Simulation summary

Within HSE06+D3, Zr2SO3I4 (P1) is found to have an energy of mixing from ZrS2I2 and ZrO2I2 in the P-1 structure of -34.51 meV/atom. Within rev-vdW-DF2, ZrSOI2 (P-1) is found to have an energy of mixing from ZrS2I2 and ZrO2I2 in the P-1 structure of -78.00 meV/atom.